Calculated properties

MACE-MPA-0 (machine-learned potential) predicts that C substituting for N (next to 2 Fe) in Ca2FeN2 in C2/m (1 in 12) (remark: not the ground state) has a substitution energy E$_{sub}$ of 1.8 eV.
vdW-DF-cx gives Sn substituting for Ga (site 1 of 2) in AgAuGa2Se4 in I-4 (1 in 10) (remark: doubtful: it includes the strain energy of another functional's geometry) a substitution energy E$_{sub}$ of 1.1 eV.